Calculated properties

With DD-PBE0 on HSE06 geometries, we obtain for a Li–Zn defect pair (Li_{i}–Zn_{Ga}) in beta-Ga2O3 (C2/m) (charge +2, spin 1, on the Ga site with 4 O at a mean 1.84 Å, about Cs symmetry, nucleus: O with 3 Ga at 1.86 to 1.99 Å, 2.43 Å from the atom with the most spin, mean of 2 alike) an isotropic ¹⁷O HFCC of -22.3 MHz, an anisotropic ¹⁷O hyperfine coupling constant b (A∥ = a + 2b) of -14.4 MHz, a ¹⁷O quadrupolar coupling constant CQ of 2.65 MHz and a Voronoi spin population of the atom of 0.165 electrons.
Calculations on a S–N defect pair (S_{C}–N_{C}) in 4H-SiC (4H polytype, charge 0, spin 1/2, on the hexagonal site of C and the quasi-cubic site of C, about Cs symmetry, nucleus: C with 4 Si at 1.89 to 1.90 Å, 3.56 Å from the atom with the most spin) with r2SCAN on HSE06 geometries (remark: probably depends on the cell's size) yield a Voronoi spin population of the atom of 0.006 electrons.